Computed values

- Ti$_6$Ga$_2$P (space group P$\bar{6}$2m): r2SCAN meta-GGA bulk modulus 139 GPa
- Sb$_5$Se$_8$ (space group F$\bar{4}$3m): r2SCAN+rVV10 bulk modulus 32 GPa
- La$_5$ZnSi$_3$ (space group P$\bar{6}$2m): r2SCAN meta-GGA bulk modulus 55 GPa
- ScFeGe (space group P-62m): r2SCAN meta-GGA bulk modulus 111 GPa
- Ta$_2$CuGa$_3$ (space group P6$_3$/mmc): r2SCAN meta-GGA bulk modulus 182 GPa
- Ca2RuIr3Ge4 (space group P-4m2): r2SCAN meta-GGA bulk modulus 145 GPa
- InVSbF$_6$ (space group P3): r2SCAN+U+rVV10 bulk modulus 22 GPa
- ScRu$_2$Ge (space group P4/mmm): r2SCAN meta-GGA bulk modulus 199 GPa